Calculated properties

Au1 Cl4 Rb1 (C2/c) / HSE06, corrected for spin-orbit coupling / calculated smallest direct gap 3.37 eV